Computed values

YNbO4 (P2/c) (starting from a monoclinic Pc cell) was studied in PBE (remark: doubtful: it includes the strain energy of another functional's geometry), where its E_form equals -3.15 eV atom⁻¹.

CeZnCuO4 (I4mm) was studied in SevenNet-0 (machine-learned potential), where its E_form equals -1.87 eV atom⁻¹.